First-principles data

One H2O molecule in amorphous SiO2 of ordinary density, built by bond switching (at one cell's bottleneck, centred 2.47 Å from the nearest atom of the undisturbed glass, closest contact H to O 1.75 Å, at the transition state) was studied in r²SCAN+rVV10 (remark: the glass is a bond-switching model; a lower path may be missing), where its 7th highest harmonic frequency of the guest (host atoms fixed) equals 240 cm-1 and its 8th highest harmonic frequency of the guest (host atoms fixed) equals 120 cm-1. One triplet O2 molecule in organosilicate glass (SiCOH) with CH2 as a quarter of its bridges (modelled as Si32C16O48H32) (at one cell's bottleneck, centred 1.78 Å from the nearest atom of the undisturbed glass, closest contact O to H 2.22 Å, at the transition state) was studied in r²SCAN+rVV10 (remark: the glass is a bond-switching model; the search can miss sites where the gas takes an electron or reacts), where its highest harmonic frequency of the guest (host atoms fixed) equals 1630 cm-1, its harmonic vibrational frequency of the guest's 2nd highest mode with the glass atoms frozen equals 190 cm-1, its 3rd highest harmonic vibrational wavenumber of the guest in the rigid glass equals 160 cm-1, its 4th highest harmonic frequency of the guest (host atoms fixed) equals 100 cm-1 and its 5th highest harmonic frequency of the guest (host atoms fixed) equals 80 cm-1.